First-principles data

According to HSE06, the (11-20) facet of RbWCl6 (R-3m) (4.7-Å-thick slab) has a calculated band-gap energy of 0.00 eV.

According to PBEsol+DMFT, In substituting for Mn in K2MnCl4Br2 (I4/mmm) (1 in 4) has a largest long-lived d-shell local moment in the paramagnetic state of 3.297 μ_B and a maximum instantaneous local moment of a d shell of 3.510 μ_B.

According to r2SCAN, CsLaSnF6 (P321) has a mass density of 5.321 g/cm³, an avg. NN distance rNN of 2.358 Å, a lattice parameter a of 6.885 Å, a c-axis lattice parameter of 7.670 Å and an average distance d_avg from Sn to the 6 nearest atoms of 2.456 Å.

According to vdW-DF2, a neutral missing indium atom (v_In) (site 2 of 2) in Sc2In3GaN6 (C2/m) (supercell size: 36 atoms, reference: pure elements) (remark: doubtful: it includes the strain energy of another functional's geometry) has a ΔEf of 1.81 eV.

According to vdW-DF2, an yttrium-for-lutetium substitution (Y_Lu) in LuAuAl (P31m) (on 1 of 9 sublattice sites) has a density of electronic states g(E) within roughly 0.4 eV on either side of the Fermi level of 0.508 states/eV per atom.

According to HSE06, an iridium-for-rhodium substitution (Ir_Rh) in RhZn7 (Fm-3m) (on 1 of 4 sublattice sites) has an energy of substitution of 0.66 eV.

According to HSE06, the (1 0 1) facet of Fe4Rh5Zn (P4/mmm) (11.6-Å-thick slab) has a magnetic moment of 1.85 μB/atom.

At the evGW0@r2SCAN level, GaAlPAs (P3m1) shows a calculated band-gap energy of 1.95 eV.